* Al4Sb3P [P-43m]: DFT (r2SCAN) atomic volume 27.0 Å^3/atom
* KNS3 [#160]: DFT (r2SCAN) formation energy -0.06 eV/atom
* WTi3N4 [#156]: DFT (PBEsol) compression modulus 230 GPa
* ZrIr2SSe5 [#8], at a pressure of 1.5 GPa: rVV10 atomic volume 21.4 Å^3/atom